Computed values

With r²SCAN+rVV10, we obtain for 2H-phase WS2 (P63/mmc) with 6.25% substitution of Sb for S (dopant density 2.3×10²¹ cm⁻³) (bulk layered crystal, periodic array of neutral dopants, at the undoped r2SCAN+rVV10 lattice, site symmetry 3m) (remark: not checked against measurements) a mean nearest-neighbor distance of Sb of 2.752 Å, a displacement of Sb from the lattice site of 0.39 Å, a magnetic moment per dopant of 0.56 μB and a mean nearest-neighbor distance of the replaced atom in the undoped host of 2.409 Å.

With LAK on r²SCAN geometries, we obtain for an O atom (bonded to 1 In and 3 Ga; 3.68 Å from the defect) at interstitial H (charge +1; as a hydroxyl; nearest metals Ga at 2.4 Å, In at 2.8 Å, Ga at 2.8 Å, Ga at 3.0 Å and In at 3.1 Å) in amorphous In-Ga-Zn oxide (In:Ga:Zn = 1:4:1) (remark: such values missed their lab check; a learned potential made the glass) a quadrupole coupling C_Q of ¹⁷O of 3.18 MHz.

With LAK ΔSCF on r²SCAN geometries, we obtain for an O atom (neighbours Zn at 1.97 Å (which has 4 O), Zn at 2.10 Å (5 O), In at 2.10 Å (6 O), In at 2.15 Å (5 O)) in amorphous multicomponent oxide with In, Ga and Zn cations in a mole ratio of 5:1:3 (defect-free, quenched sample 6) (remark: not checked against measurements; a learned potential made the glass) a core-level O 1s binding-energy shift (relative to its element's mean in the defect-free film) of -0.07 eV.

Calculations on the reaction SiH3N(CH3)2* → N(CH3)2* + SiH3* on Si-terminated IrSi(011) (axes b < a < c) precovered with 5.1 F per nm² (1.57 nm² cell) with rev-vdW-DF2 (remark: this method missed its lab check on clean surfaces' barriers; it may split as it lands; the surface itself rearranges; only an estimate, as no saddle converged) yield an activation barrier from the adsorbed reactant of 0.87 eV.

With r²SCAN+rVV10, we obtain for the reaction Ta-N + H2S → Ta-SH + H-N of one molecule with one Ta-N bond in amorphous Ta3N5 (at one 2.01 Å bond picked for a low transition state and as typical, with the attacked Ta bonded to 5 N, and the leaving N to 3 Ta at angles of 101° and 141° to the bond) (remark: a learned potential made the glass; other bonds change too; the molecule falls apart with no barrier; the attacked bond doesn't fully break; includes a lasting rearrangement of the glass) a zero-point correction to the reaction energy (from the free gas and the empty glass) of 0.19 eV.

Calculations on the reaction Ir(CH2CHCH2)(CO)3* → Ir(CH2CHCH2)(CO)2* + CO* on Ir(211) precovered with 7.7 O per nm² (1.82 nm² cell) with harmonic transition-state theory on r²SCAN+rVV10//rev-vdW-DF2 (remark: the same calculation in rev-vdW-DF2 missed its lab check on clean surfaces' barriers; may be too fast, as any rise to the separated fragments isn't counted) yield a log10 of the reaction probability per collision from the gas (300 °C, if the layer doesn't block it) of 0.0.

Calculations on subsurface interstitial N under the Si-terminated NbSi2(10-12) surface (1.0 N atoms/nm², most stable site up to 2.15 Å deep) with RPBE on rescaled rev-vdW-DF2 geometries (remark: the same calculation in rev-vdW-DF2 missed its lab check on pure metals) yield an absorption energy (N taken from gaseous NH3 minus 3/2 H2, negative if exothermic) of 1.44 eV and an energy relative to N on the surface of 1.44 eV.

With r²SCAN + Landauer transport, we obtain for substitutional Mn on Si sites at the (101) twin boundary in C54 TiSi2 (2.49 solute atoms per nm², with a the shortest axis and c the longest) (remark: this method missed its lab check on pure metals' clean boundaries; what a magnetic solute adds depends strongly on the functional; may not be converged) a specific resistance of one spin channel alone (spin up) of 1.83 fΩ m² and a specific resistance of one spin channel alone (spin down) of 3.52 fΩ m².